Computed values

ordered ZrCuSiAs0.5P0.5 in P4mm / HSE06 / bulk modulus: 139 GPa
Ti2Ag2Cu2InAl in P-4m2 / PET-OMat-S (machine-learned potential) / bulk modulus: 114 GPa
Cd5Se4Te in I4/m / SevenNet-l3i5 (machine-learned potential) / bulk modulus: 60 GPa
Ag3Si2 in R-3m / PBEsol / bulk modulus: 115 GPa
Al2Cu2NiRhTa2 in P-4m2 / PET-OMat-S (machine-learned potential) / bulk modulus: 178 GPa
ordered Cs0.5Rb0.5CdP in P4mm / PBEsol / bulk modulus: 24 GPa
Sn2Pd2AuSb in R-3m / PBEsol / bulk modulus: 93 GPa
GaCu2Ti in P63/mmc / SevenNet-l3i5 (machine-learned potential) / bulk modulus: 128 GPa
SrHfAu2Ga2 in P-6m2 / PET-OMat-S (machine-learned potential) / bulk modulus: 73 GPa
AuK2Br3Cl in Amm2 / HSE06 / bulk modulus: 11 GPa
Sn2AlMgBa in I-4m2 / PBEsol / bulk modulus: 43 GPa
PdPt3As8 in R-3 / PET-OMAD-S (machine-learned potential) / bulk modulus: 136 GPa
Zr2TaRh in P4/mmm / PET-OMat-S (machine-learned potential) / bulk modulus: 145 GPa
CdZr2N in Cmcm / PBEsol / bulk modulus: 137 GPa
TiSe2I2 in C2/m / PET-OMat-S+D3(BJ) (machine-learned potential) / bulk modulus: 20 GPa
BiSr2F2 in I4/mmm / SevenNet-0 (machine-learned potential) / bulk modulus: 41 GPa